Calculated properties

Crystal  Symmetry  Case  Functional  Remark  Result  experimental value
Ni3PdCo2  No. 156  (0001) biaxial strain, ε = -4.5%  DFT (LDA)  -  DOS within ~0.2 eV of E_F 1.122 states/eV per atom; spin polarisation in the vicinity of the Fermi level -68.15 %; largest on-site spin moment 1.648 Bohr magnetons  -
ordered InP0.5As0.5  No. 156  -  GFN1-xTB (tight binding)  -  mean atomic volume 27.2 Å³/atom  -
Mn2PdZn  P4/mmm  +2.4% biaxial strain in the (001) plane  DFT (PBE)  not the ground state  magnetic moment 1.95 μB/atom  -
SnHfSeS3  -  two-dimensional crystal, in-plane uniaxial ε = +1.6%, ⊥ shortest lattice translation, other dimensions kept constant  DFT (PBE)  -  VBM depth below vacuum 6.49 eV  -
wurtzite AlN  -  -  DFT (PBE)  -  formation energy per atom -1.45 eV/atom  formation enthalpy -318 kJ/mol (298.15 K)
Ni4SiPd3  No. 6  ferromagnetic configuration  DFT (PBEsol)  -  magnetic moment 0.10 μB/atom  -
ordered MoS1.5Se0.5  No. 156  -  GFN1-xTB (tight binding)  doubtful: it relaxed to a cell whose proportions differ from the given one's by over 8%  mean atomic volume 18.4 Å³/atom  -
GaSc6YN8  No. 12  -  DFT (PBE)  -  formation energy per atom -1.60 eV/atom  -